Q: What does r2SCAN+rVV10 give for the reaction O-H* + Ti(C5Me5)(OMe)3 → O-Ti(OMe)3* + C5Me5H (first ligand exchange) on α-cristobalite SiO2(101) with a single-silanol surface concentration of 4.9 × 10¹⁴ cm⁻² (A_cell = 1.63 nm²)?
A: The energy of the slab's highest occupied state with respect to vacuum prior to reaction is -8.31 eV, the lowest unoccupied orbital energy of the unreacted slab on the vacuum scale is -1.60 eV, the transition-state shift in the cell's outward dipole with respect to the surface before the reaction step is 1.06 e Å and the Hirshfeld atomic charge q of the H reaction center at the transition state is 0.04 e.

Task: estimate the r2SCAN+rVV10 result for the reaction Ta-N-H* + BCl3 → Ta-N-BCl2* + HCl (next cycle's ligand exchange; following N-H* + TaCl5 → N-TaCl4* + HCl and then N-TaCl4* + NH3 → N-TaCl3(NH2)* + HCl and then N-TaCl3(NH2)* + NH3 → N-TaCl2(NH2)2* + HCl and then N-TaCl2(NH2)2* + NH3 → N-TaCl(NH2)3* + HCl and then N-TaCl(NH2)3* + NH3 → N-Ta(NH2)4* + HCl; the grafted Ta is bonded to one NH of the surface) on β-Si3N4(0001) with 6.0 NH2 and 6.0 NH per nm² (1.50 nm² cell).
Answer: energy of the slab's highest occupied state with respect to vacuum prior to reaction -4.37 eV, lowest unoccupied orbital energy of the unreacted slab on the vacuum scale -0.98 eV, energy of the slab's highest occupied state with respect to vacuum after reaction and desorption of any gaseous byproduct -4.95 eV and lowest unoccupied orbital energy of the slab on the vacuum scale after the step, once any gaseous product has left -2.05 eV

Task: estimate the r2SCAN+rVV10 result for the etch step (*Ge)2(*GeH)Ge(OH) + H2O(g) → (*Ge)(*GeH)Ge(OH)2 + *GeH (H2O breaking the Ge-Ge back bond) on (100) germanium with a 2×1 dimer reconstruction and every dimer atom singly H-terminated (A_cell = 1.28 nm²) (remark: its k-points omit Γ, so the gap may be too wide).
Answer: energy of the highest occupied state of the initial slab, referenced to vacuum -4.93 eV and slab conduction band minimum (CBM) including surface states, relative to vacuum, before reaction -3.55 eV

Task: estimate the r2SCAN+rVV10 result for the etch step (*Si)2(*SiF)SiF + Cl2(g) → (*Si)2SiClF + *SiClF (Cl2 breaking the Si-Si dimer bond) on Si(100)-(2×1), with one F on each dimer atom (1.18 nm² cell) (remark: its k-points omit Γ, so the gap may be too wide).
Answer: energy of the highest occupied state of the initial slab, referenced to vacuum -6.77 eV and slab conduction band minimum (CBM) including surface states, relative to vacuum, before reaction -5.34 eV